Simulation summary

Crystal  System  Functional  Remark  Lattice constant a [Å]  Lattice constant c [Å]
wz-GaN:Mg,Si with 8.33% Mg and 8.33% Si as percentages of all cation sites  (0001) film, +2% biaxial strain, one Ga40Mg4Si4N48 SQS  r2SCAN  not checked against measurements  3.240  5.117
wurtzite Zn0.67Mg0.33O with 16.7% Ca on the cation sublattice  cell and ions relaxed to zero stress, single Zn24Mg16Ca8O48 SQS cell  LDA  not checked against measurements  3.306  5.099